First-principles data

formula  space group  method  V/N [A^3/atom]
BiSr3Na3Sb2  P-62m, No. 189  r²SCAN+rVV10  31.9
IrPtO4  Cmmm, No. 65  DFT (r2SCAN)  10.8
Al2Cu9Ge  P4/mmm, No. 123  DFT (r2SCAN)  12.2
RaCaMgAs2  Cmc21  r²SCAN+rVV10  28.9
Pt6MgSb  P4/mmm, No. 123  DFT (r2SCAN)  15.8
Rh3YAs2  C2/m, No. 12  DFT (r2SCAN)  16.7
PdBiSr2O6  P21/c, No. 14  DFT (r2SCAN)  13.7
TlBBr3  P21/c, No. 14  r²SCAN+rVV10  27.1
MnCdCu2S4  I-42m, No. 121  DFT (r2SCAN)  19.8
GaRhLa  Pnma, No. 62  DFT (r2SCAN)  20.8
VCs2Br4F2  C2/m, No. 12  r²SCAN+U+rVV10  29.1
Sr2PdPt2  C2/c  DFT (r2SCAN)  23.1
Sc6SiTe3Se2  C2/m, No. 12  DFT (r2SCAN)  23.0
CuNiO2  C2/m  r²SCAN+U  9.6
AcTl3Sb2Te6  C2/m, No. 12  r²SCAN+rVV10  35.5
TiW2Ir9  P4/mmm  DFT (r2SCAN)  14.4